Computed values

We ran r²SCAN on ZnRu2Mn in P4/mmm and found that its electric field gradient Vzz at Mn is 0.92 ×10²¹ V/m², its electric field gradient asymmetry η at the manganese nucleus is 0.00, its Mn quadrupolar coupling magnitude is 7.31 MHz, its max. NQR freq. (Mn) is 2.19 MHz, its electric field gradient Vzz at Ru is -1.45 ×10²¹ V/m² and its electric field gradient asymmetry η at the ruthenium nucleus is 0.00.

We ran r²SCAN on InNi5Sb in P4/mmm and found that its electric field gradient Vzz at In is -2.84 ×10²¹ V/m², its electric field gradient asymmetry η at the indium nucleus is 0.00, its In quadrupolar coupling magnitude is 52.9 MHz, its max. NQR freq. (In) is 8.82 MHz, its electric field gradient Vzz at Sb is -3.17 ×10²¹ V/m² and its electric field gradient asymmetry η at the antimony nucleus is 0.00.